Calculated properties

Calculations on CaSc2Te4 (I422) with AM05 yield an enthalpy of formation of -1.09 eV/atom.